Computed values

In experiments on K2O (Fm-3m), the formation enthalpy is -361.5 kJ/mol, or -1.249 eV/atom (298 K).
Q: What does r2SCAN+rVV10 give for antifluorite K2O?
A: The formation energy is -1.2 eV/atom.

Q: What does r²SCAN give for Zn4Be3Si3O13 [P-43n, #218]?
A: The formation energy is -2.5 eV/atom.

Q: What does r²SCAN give for NiRuP [F-43m, #216]?
A: The formation energy is -0.6 eV/atom.

Q: What does r²SCAN give for AgTaF6 [P4_2/mcm, #132]?
A: The formation energy is -3.0 eV/atom.

Task: estimate the r²SCAN result for Cs3KLi2(PO4)2 [P21/m].
Answer: formation energy -2.5 eV/atom

Q: What does r²SCAN give for RbCa3FeTa3O13 [P2_1, #4]?
A: The formation energy is -3.0 eV/atom.

As measured, Ni3B (Pnma) has a formation enthalpy of -88.9 kJ/mol (orthorhombic, 298 K).
Q: What does r2SCAN+rVV10 give for Ni3B [Pnma, #62]?
A: The formation energy is -0.2 eV/atom.

Task: estimate the r²SCAN result for Mn3Ir7Si6 [R-3m, #166].
Answer: formation energy -0.5 eV/atom

Task: estimate the HSE result for Mg2B2O5 [P-1].
Answer: formation energy -2.7 eV/atom

Q: What does r2SCAN+rVV10 give for Ba2HfTiS6 [P3m1]?
A: The formation energy is -2.0 eV/atom.

When Ca3Si2O7 (P21/c) is measured, the formation enthalpy is -3949 kJ/mol, or -3.4107 eV/atom (rankinite, 298.15 K).
Q: What does r²SCAN give for Ca3Si2O7 [P21/c]?
A: The formation energy is -3.3 eV/atom.

Q: What does GGA-PBEsol give for SrCa2BiN [P4/mmm, #123]?
A: The formation energy is -1.0 eV/atom.

Task: estimate the r²SCAN result for MgTc2O8 [P-3m1, #164].
Answer: formation energy -1.8 eV/atom

Task: estimate the r²SCAN result for CdHf2Zr2N3 [P6_3/mmc, #194].
Answer: formation energy -1.5 eV/atom

Q: What does r2SCANh give for Pb5Hf4ZrO15 [R3c, #161]?
A: The formation energy is -2.8 eV/atom.

Task: estimate the r²SCAN result for NaSc5Ir4Au2 [P4/mmm, #123].
Answer: formation energy -1.0 eV/atom

Q: What does HSE give for SmZnAsO [R-3m, #166]?
A: The formation energy is -1.9 eV/atom.

Q: What does r²SCAN give for Cs2Ba3Mn2Mo3O20 [I-4, #82]?
A: The formation energy is -2.3 eV/atom.

Q: What does r²SCAN give for CuMg30InV16O72 [P3, #143]?
A: The formation energy is -2.7 eV/atom.

Q: What does r²SCAN give for Ti6PbC5 [P63/mmc]?
A: The formation energy is -0.9 eV/atom.

Q: What does r²SCAN give for W5Ni6Pd7 [Pmmm, #47]?
A: The formation energy is 0.0 eV/atom.

Q: What does r²SCAN give for Sc9Co3Ga4 [Pm-3m]?
A: The formation energy is -0.4 eV/atom.

Experiment gives NdAlO3 (perovskite, R-3c) a formation enthalpy of -1794.1 kJ/mol, or -3.7189 eV/atom (298 K).
Q: What does r²SCAN give for NdAlO3 [Imma]?
A: The formation energy is -3.6 eV/atom.

Q: What does r2SCAN+rVV10 give for Cs2CaLu4Te8 [Pmma, #51]?
A: The formation energy is -1.6 eV/atom.